r²SCAN run on BaTiO3 (C2221, orthorhombic), Sc_Ti center (site 2 of 2), 1 out of 6 (remark: doubtful) finished: energy of substitution = 1.73 eV